First-principles data

Li$_{4}$AgF$_{5}$ (No. 166) was studied in PBE, where its cell volume per atom equals 9.6 Å³/atom.